DFT results

crystal & symmetry & case & method & remark & result \\
\hline
ligand-exchange pathway from SnCl4 + SiH(CH3)3 to SnHCl3 + SiCl(CH3)3 in the gas phase & - & - & ωB97X-D3(BJ) & - & length of the reacting Sn–Cl bond in the first reactant 2.28 Å; Mayer bond order (MBO) of the reactive Sn–Cl bond in the first reactant 1.04; Hirshfeld atomic charge on tin in reactant 1 0.56 e; bond distance d(Si–H) (reactant 2, reacting bond) 1.49 Å; Si-H Mayer BO (reacting bond, reactant 2) 0.94; q(Si) (Hirshfeld, second reactant) 0.36 e \\
OH-terminated α-cristobalite SiO2(101) bearing 4.9 single Si–OH groups per square nanometer & - & C atom (in a molecule with no bond to the surface; bonded to O and 2 C; one of 4 alike) of intact adsorbed Pd(acac)2, adsorbed at an areal density of 0.61/nm² & r²SCAN+rVV10 & - & length of the C–O bond 1.28 Å; shortest C-C bond distance 1.40 Å; longest C–C bond 1.49 Å; vertical offset Δz from the highest non-H atom of the pre-adsorption surface 1.9 Å \\
SiH3Cl(ads) → SiH2Cl(ads) + H(ads) on Mo3Si(110) (Si termination, Si precoverage 8.9 nm⁻²) & - & A = 1.35 nm² & harmonic transition-state theory on RPBE//rev-vdW-DF2 & the reactant is unbound in this method, so this means little & log10 of the forward rate constant in s⁻¹ at 200 °C 7.6; log10 of the forward rate constant in s⁻¹ at 300 °C 8.2; log10 of the forward rate constant in s⁻¹ at 400 °C 8.7 \\
monoclinic ZrO2 & P21/c & La on Zr's site next to a vacancy of O, charge 0, spin 1/2, on the O site with 3 Zr at a mean 2.09 Å, about C1 symmetry, nucleus: O with 4 Zr at 2.09 to 2.28 Å, 2.09 Å from the atom with the most spin & PBEsol on HSE06 geometries & - & ¹⁷O A_iso -5.95 MHz; A_dip(¹⁷O) (A∥ = A_iso + 2A_dip) -1.56 MHz; ¹⁷O quadrupole coupling constant -0.76 MHz; integrated spin magnetization in the atom's Voronoi volume 0.011 electrons \\
reaction Ru(cymene)(chd)* + O* → Ru(cyclo[CH2CHCHCHCHCH])(cymene)* + OH* on Ru(10-15) precovered with 5.9 O per nm² & - & 1.69 nm² cell, chd: 1,3-cyclohexadiene, cymene: p-cymene & rev-vdW-DF2 & the barrier may be far too high, as the path may not begin at the reactant's lowest pose; the layer rearranges into a higher form than its reference, and a lower one may exist; the search may have missed a lower arrangement of the layer & carbon-hydrogen distance in the activated complex (bond being broken) 1.36 Å; H–O distance in the transition state, forming bond 1.37 Å; abs(ν_imag) at the TS, rigid slab 1358 1/cm; net Bader charge of the adsorbate at the transition state -0.95 e; ZPE correction to Ea,fwd -0.14 eV \\
a-InGaZnO4 at a low density of 5.24 g/cm³ & - & O atom (bonded to 1 In and 2 Zn; to 2 In and 2 Zn without the defect; 1.92 Å from the defect) at an O vacancy with one H 2.3 Å away (charge +1; as H on metal; the missing O was bonded to 1 In, 1 Ga and 1 Zn; the metals nearest to the vacant site are In at 2.1 Å, Zn at 2.4 Å, Ga at 3.3 Å, In at 3.5 Å and Zn at 3.7 Å) & LAK on r²SCAN geometries & such values missed their lab check; a learned potential made the glass; includes a lasting rearrangement of the glass; the sign means little, as η is near 1 & C_Q (e²qQ/h) of ¹⁷O 5.20 MHz \\
amorphous phase of In-Ga-Zn-O with 1:3:6 cation stoichiometry & - & Ga atom (bonded to 4 O; 3.92 Å from the defect) at interstitial H (charge +1; as a hydroxyl; nearest metals Zn at 2.3 Å, Zn at 2.4 Å, Zn at 2.5 Å, Zn at 2.6 Å and In at 2.8 Å) & LAK on r²SCAN geometries & such values missed their lab check; a learned potential made the glass; includes a lasting rearrangement of the glass; the sign means little, as η is near 1 & gallium-71 quadrupolar coupling C_Q 14.8 MHz \\
4H-SiC & P63mc & Be on Si's site next to interstitial F, 4H polytype, charge 0, spin 1/2, on the hexagonal site of Si, about Cs symmetry, nucleus: Si with 4 C at 1.84 to 1.89 Å, 1.84 Å from the atom with the most spin & r²SCAN on HSE06 geometries & the isotropic part lacks core polarization & ²⁹Si Fermi contact term 28.3 MHz; anisotropic ²⁹Si hyperfine constant b (A∥ = a + 2b) 0.94 MHz \\
diniobium nitride & No. 162 & tin impurity atoms dissolved, rich limits from the elemental reference phases or the onset of spontaneous vacancy formation, neglecting secondary compound phases & optB86b-vdW on r²SCAN geometries & not checked against measurements; a lower, disordered structure isn't counted; this route is in doubt & activation energy for interstitial diffusion at equilibrium under Nb-rich conditions, referenced to the most stable site 5.71 eV; activation energy for interstitial diffusion at equilibrium under N-rich conditions, referenced to the most stable site 7.29 eV \\
amorphous phase of In-Ga-Zn-O with 2:3:1 cation stoichiometry & - & Ga atom (bonded to 4 O; 2.95 Å from the defect) at an O vacancy holding two H (charge 0; as two H on metals; the missing O was bonded to 2 In and 1 Ga; nearest metals Ga at 1.8 Å, In at 2.1 Å, In at 2.5 Å, Ga at 3.0 Å and Zn at 3.0 Å) & r2SCAN & such values missed their lab check; a learned potential made the glass; the sign means little, as η is near 1 & gallium-71 quadrupolar coupling C_Q 6.5 MHz; asymmetry parameter η of the electric field gradient tensor 0.93 \\
P-for-Al substitution at the coincidence-site-lattice interface of IrAl(110) with O-terminated α-quartz SiO2(0001) & - & one solute atom per 1.27 nm², with SiO2 strained 1.4% and -0.6% to fit a 10:6 surface-cell match at 0° rotation & PBEsol & the same calculation in r2SCAN missed its lab check; an idealized interface, with no sites tried inside the SiO2; the partner has distorted; the conductor would break within itself first; the fracture surfaces are metastable; the bare oxygen-rich face may have a lower form & change in ideal work of separation per segregant atom, Rice-Wang thermodynamic model, segregant on the IrAl fracture surface (negative if embrittling) -1.52 eV \\
rock-salt magnesium oxide & - & defect pair of a substitutional nitrogen impurity at the oxygen site and a magnesium-site vacancy, charge -1, spin 1, about C2v symmetry, nucleus: O with 6 Mg at 2.09 to 2.11 Å, 3.01 Å from the atom with the most spin, mean of 2 alike & HSE06 & the sign means little, as η is near 1 & ¹⁷O quadrupole coupling constant -0.31 MHz; ηQ 0.91 \\
Si(100)-2×1 saturated with one OH and one H per dimer (OH groups aligned on one side of the row) & - & band of the Si-O stretch of O bonded to Hf and Si (mixed with the antisymmetric Hf-O stretch of O bonded to Hf and Si; the lower in wavenumber of 2 such; one mode per cell) at the reacting site after the step O-H* + O-HfCl3* → (O)2HfCl2* + HCl (earlier: HfCl4 binds at O-H and loses Cl as HCl), simulation cell of 1.2 nm² & rev-vdW-DF2 & not checked against measurements; the product may have lower forms & per-cell infrared absorption intensity for light polarized normal to the surface 0.6 km/mol \\
amorphous In-Zn mixed oxide with a molar In-to-Zn ratio of 1:5 & - & O atom (neighbours Zn at 1.98 Å (which has 4 O), Zn at 2.02 Å (4 O), Zn at 2.02 Å (4 O), In at 2.13 Å (4 O); 4.78 Å from the defect) at an O vacancy holding one H (charge 0; as H on metal; the missing O was bonded to 1 In and 3 Zn; nearest metals Zn at 1.9 Å, Zn at 2.2 Å, Zn at 2.2 Å, In at 2.7 Å and Zn at 3.1 Å) & LAK on r²SCAN geometries & not checked against measurements; a learned potential made the glass; it may ionize in a larger cell; this form is never the stable one in HSE06 & isotropic hyperfine interaction constant of the ¹⁷O nucleus -39.0 MHz; smallest-magnitude ¹⁷O A-tensor principal component -30.0 MHz; ¹⁷O hyperfine tensor eigenvalue of second-largest magnitude -30.0 MHz; ¹⁷O hyperfine tensor eigenvalue of greatest magnitude -57.1 MHz \\
SrHfO3 (perovskite, 8 f.u. cell, 1 In in place of Hf, 1 F in place of O) & - & most stable configuration found, fully relaxed cell, P1 symmetry & r²SCAN+rVV10 & not checked against measurements & largest oxygen shift from the ideal position 0.56 Å; largest fluorine shift from the ideal position 0.53 Å \\
reaction Al(dmap)I* → Al(dmap)* + I* on Al-terminated Ni2Al3(10-11) & - & dmap: 1-dimethylamino-2-propoxide & rev-vdW-DF2 & - & aluminum-iodine distance in the activated complex (bond being broken) 3.19 Å; abs(ν_imag) at the TS, rigid slab 91 1/cm; net Bader charge of the adsorbate at the transition state -0.94 e; ZPE correction to Ea,fwd -0.01 eV \\
α-germanium & - & platinum at a substitutional site, at the measured lattice, charge +1, spin 1/2, about C3v symmetry, nucleus: Pt with 4 Ge at 2.41 Å, part of the defect and with the most spin & HSE06 & transition-metal guests' couplings missed their lab check; sensitive to the k-mesh; much of the isotropic part may be the PAW potential's error; rough, as it's sensitive to the k-mesh; the orbital term is left out, and may be large & smallest-magnitude principal value of the ¹⁹⁵Pt hyperfine tensor 227 MHz; platinum-195 hyperfine interaction principal value of second-largest magnitude -541 MHz; principal component of A(¹⁹⁵Pt) with the largest absolute value -541 MHz; ¹⁹⁵Pt isotropic hyperfine constant from core spin polarization -158 MHz \\
Al at the Σ3 (112)[1-10] symmetric tilt grain boundary (coherent twin) in bcc W & - & W-site substitution, solute areal density 1.36 nm⁻² & PBEsol + Landauer transport & the same calculation in r2SCAN missed its lab check on pure metals' clean boundaries; the functionals differ widely on the added resistance; may not be converged & RA_doped − RA_clean 0.147 fΩ m²; AR 1.11 fΩ m²; electron reflection coefficient R (mean) 50.6 %; Landauer conductance per unit area 0.4555 ×10¹⁵ S/m² \\
Zr single atom on freestanding 1H-MoS2 (monolayer) with a 21.8° tilt grain boundary of 5-7 dislocation cores and Mo-Mo bonds & - & transition state for permeation through the layer & r²SCAN+rVV10 & - & E_def of the sheet 4.19 eV \\
AlN:Ca,O (rock salt, Ca cation fraction 2.08%, O anion fraction 2.08%) & - & 0 GPa, Al47CaN47O quasirandom supercell, single configuration & r²SCAN+rVV10 & this method missed its lab check & E − Ewz 310.7 meV per formula unit \\
clean rhenium (0001) surface & - & ordered monolayer of the amine C6H7N (R-NH2 → RNH2*, R = phenyl) & rev-vdW-DF2 & this kind of calculation missed its lab check; at one density or more, not every molecule is bonded to the surface; at one density or more, a ring has leant over, and binds through its carbons & SAM packing density with the lowest energy per adsorbate (3.81 vs 4.36 vs 5.08) 3.81 molecules/nm² \\
iridium & No. 225 & crystal surface cut parallel to the (3 3 -1) plane, off-cut from (110), not reconstructed & RPBE on rescaled PBEsol geometries & not checked against measurements & specific surface energy 2.45 J/m2 \\
rhombohedral lanthanum aluminate & - & substitutional magnesium impurity at the aluminum site & r2SCAN & - & shortest Mg–O separation, defect charge 0 1.98 Å; magnitude of the Mg displacement from its lattice site for defect charge 0 0.02 Å; shortest Mg–O separation, defect charge -1 1.99 Å; magnitude of the Mg displacement from its lattice site for defect charge -1 0.00 Å \\
Al(OH)2(H2O)-SbH2 + H2O2 reaction in water (Al–Sb bond oxidation, cluster model of AlSb) & - & reactants plus 3 explicit H2O, etchant conc. 1 M, multistep oxidative route & r²SCAN-D4/SMD//B3LYP-D4 & this method missed its lab check; includes the metal's uptake of water; the metal may hold too few waters & Gibbs free energy of the second transition state (H transfer) relative to the separated reactants at 25 °C 7.7 kJ mol⁻¹; G_rel(TS3) referenced to separated reactants, Sb-O bond making, Al-Sb and O-O bond breaking plus H transfer, 25 °C -13.0 kJ mol⁻¹ \\